SiCN2 [Pmn21, #31], biaxial ε_∥ = +1%, (001) plane | PBEsol | static dielectric constant κ 8.5
Ti2Al [P-62m, #189] | optPBE-vdW | atomic volume 16.9 Å³/atom
In3AlPSb3 [R3m, #160], lattice parameters set to Ga3AlPSb3 values | r2SCAN (remark: without LO-TO splitting) | maximum zone-center phonon frequency (no LO-TO splitting) 481 cm-1
Ruddlesden-Popper Ba2SnO4 [I4/mmm], +2% uniaxial strain along [110] | r2SCAN | energy difference ΔE with respect to the unstrained lattice 3.193 meV per atom | uniaxial stress σ (positive in tension) 3.071 GPa
Zn5AgSi [P4/mmm, #123] | PBEsol | min. optical phonon freq. at Γ (imag. as negative) 82.44 cm-1 | phonon contribution to the basal-plane electrical resistivity at 300 K 10.01 μΩ·cm | phonon resistivity ρ_ph parallel to c at T = 300 K 12.25 μΩ·cm | EPC constant λ 0.418 | electron MFP at 300 K 11.80 nm
Ti2AgCuGa2 [P-6m2, #187], pressurized to 12 GPa | PET-OMAD-S (machine-learned potential) | min. optical phonon freq. at Γ (imag. as negative) 70.06 cm-1
Mg4Sb2O [I4/mmm, #139] | HSE06 | computed band gap 0.69 eV
HfRuRhGa [F-43m, #216] | PBEsol | atomic volume 14.9 Å³/atom